Calculated properties

OH-terminated amorphous SiO$_2$ (4.1 OH nm⁻²), band of the O-H stretch of hydrogen-bonded OH bonded to Si (the highest in wavenumber of 3 such; one mode per cell) at the reacting site after the step O-H* + SiMe3(OMe) → O-SiMe2(OMe)* + CH4, lateral cell size 1.5 nm² by DFT-PBEsol (remark: such values missed their lab check in r2SCAN+rVV10; one small patch, and a learned potential made the glass; the product may have lower forms) → harmonic frequency 3176 cm⁻¹
interstitial O near the interface of amorphous ZrO2 on amorphous Al2O3, 2.6 Å into the amorphous Al2O3 from interface 2, bonded to 2 Al + 1 O at charge +2, bonded to 3 Al at charge -2 by DFT-HSE06 (remark: one site in one model; shallow levels aren't counted; the defect moves or rebonds away from this site; its depth differs with its charge) → q(E$_F$ = E$_{VBM}$), a-ZrO$_2$ 2 e, stable defect charge for the Fermi level at the bottom of the conduction band of amorphous ZrO$_2$ -2 e